Computed values

DFT (LDA) gives orthorhombic TaTi₃Si₄ in Pmmm, orthorhombic ((001) plane strained biaxially by +1.6%) a density of states within about 0.2 eV of the Fermi level of 0.611 states/eV per atom, an energy relative to the unstrained cell of 3.563 meV/atom and a mean in-plane stress, positive in tension of 2.522 GPa.
DFT (r2SCAN) gives LaHg2 in P6/mmm (-2% biaxial strain in the (0001) plane) a density of states within about 0.2 eV of the Fermi level of 0.756 states/eV per atom, a mean Fermi velocity of 4.543 10⁵ m/s, an energy relative to the unstrained cell of 8.044 meV/atom and a mean in-plane stress, positive in tension of -2.519 GPa.
PBE+D3(BJ) predicts that tetragonal Ti₂CS₂ in I4/mmm, tetragonal (at 8 gigapascals) (remark: doubtful) has a density of states within about 0.2 eV of the Fermi level of 0.297 states/eV per atom.
revPBE gives monoclinic CuCr₂S₄ in P2/m, monoclinic a density of states within about 0.2 eV of the Fermi level of 0.533 states/eV per atom, a spin polarisation near the Fermi level of 83.26 % and a largest spin moment on one atom of 2.554 μB.
LDA (VWN) predicts that CoI2 in P-3m1 has a density of states within about 0.2 eV of the Fermi level of 0.885 states/eV per atom, a mean Fermi velocity of 2.367 10⁵ m/s, a spin polarisation near the Fermi level of 86.85 % and a largest spin moment on one atom of 0.869 μB.
PBE+D3(BJ) gives tetragonal InAgF₂Cl₂ in P4mm, tetragonal (at 3 gigapascals) a density of states within about 0.2 eV of the Fermi level of 0.204 states/eV per atom.
DFT (r2SCAN) predicts that RuNiSnSi in Pmn21 has a density of states within about 0.2 eV of the Fermi level of 0.410 states/eV per atom.
DFT (LDA) gives tetragonal Ti₂HgC₂ in P4mm, tetragonal (uniaxial [110] strain of +0.75%) a density of states within about 0.2 eV of the Fermi level of 0.310 states/eV per atom.
AM05 gives Pd2Ni2SiGe3 in Pm a density of states within about 0.2 eV of the Fermi level of 0.361 states/eV per atom.
WC gives orthorhombic FeCoPtNi in Pmmm, orthorhombic (under biaxial strain of +1.5% in the (001) plane, other dimensions fixed) a density of states within about 0.2 eV of the Fermi level of 0.754 states/eV per atom, a mean Fermi velocity of 3.324 10⁵ m/s, a spin polarisation near the Fermi level of -55.75 % and a largest spin moment on one atom of 2.971 μB.
WC gives PtAg in P-6m2 a density of states within about 0.2 eV of the Fermi level of 0.399 states/eV per atom and a mean Fermi velocity of 8.571 10⁵ m/s.
DFT-PBEsol gives orthorhombic TiTaAl₄ in Amm2, orthorhombic (uniaxial [010] strain of -1%) a density of states within about 0.2 eV of the Fermi level of 0.419 states/eV per atom, an energy relative to the unstrained cell of 0.887 meV/atom and a uniaxial stress, positive in tension of -1.775 GPa.
PBE+D3(BJ)-ATM gives tetragonal SiC in I4̄m2, tetragonal ((001) plane strained biaxially by +1%) a density of states within about 0.2 eV of the Fermi level of 0.232 states/eV per atom and a mean in-plane stress, positive in tension of 2.102 GPa.
DFT (r2SCAN) gives D023 ZrAl₃ ((001) plane strained biaxially by +1.5%) a density of states within about 0.2 eV of the Fermi level of 0.264 states/eV per atom, an energy relative to the unstrained cell of 6.416 meV/atom and a mean in-plane stress, positive in tension of 3.787 GPa.
DFT-PBEsol gives hexagonal KHgAs in P6₃mc, hexagonal (with the lattice vectors of KSnAs) (remark: doubtful) a density of states within about 0.2 eV of the Fermi level of 0.461 states/eV per atom.
DFT-PBE gives trigonal Pb₄SiC₃ in P3m1, trigonal (at 2 gigapascals) a density of states within about 0.2 eV of the Fermi level of 0.310 states/eV per atom.
optB86b-vdW gives monoclinic Zr₂NbV₂Re in C2/m, monoclinic ((010) plane strained biaxially by -3%) a density of states within about 0.2 eV of the Fermi level of 1.086 states/eV per atom.
DFT-PBEsol predicts that trigonal Ni₂Al in P3̄m1, trigonal (uniaxial [112̄0] strain of +1.5%) has a density of states within about 0.2 eV of the Fermi level of 0.555 states/eV per atom, an energy relative to the unstrained cell of 0.277 meV/atom and a uniaxial stress, positive in tension of 0.452 GPa.
DFT (r2SCAN) gives CoCu3 in Pmmm a density of states within about 0.2 eV of the Fermi level of 0.488 states/eV per atom, a mean Fermi velocity of 4.756 10⁵ m/s, a spin polarisation near the Fermi level of -43.67 % and a largest spin moment on one atom of 1.877 μB.
rev-vdW-DF2 gives a two-dimensional crystal of TiGePTe₂ a density of states within about 0.2 eV of the Fermi level of 0.408 states/eV per atom.
SCAN gives orthorhombic InSbPAs in Pmm2, orthorhombic a density of states within about 0.2 eV of the Fermi level of 0.177 states/eV per atom.
DFT-PBEsol gives rhombohedral ordered In₀.₂Ga₀.₈As₀.₂Sb₀.₈ in R3m, rhombohedral a density of states within about 0.2 eV of the Fermi level of 0.055 states/eV per atom.
optB88-vdW predicts that monoclinic ordered Sn₀.₅Si₂Ge₁.₅C in Cm, monoclinic (uniaxial [001] strain of +1%) has a density of states within about 0.2 eV of the Fermi level of 0.054 states/eV per atom.
WC gives Zr2V3Fe in R-3m a density of states within about 0.2 eV of the Fermi level of 0.957 states/eV per atom.